With HSE, we obtain for tetragonal Zn₂Li₂Ca [I4/mmm] (on the lattice of CaCu2Zn2) a lowest optical phonon at the zone centre (negative if imaginary) of 29.58 cm⁻¹.

With PET-OMAD-S (machine-learned potential), we obtain for Lu2ScZrP4 [P2/m] a lowest optical phonon at the zone centre (negative if imaginary) of 80.19 cm⁻¹.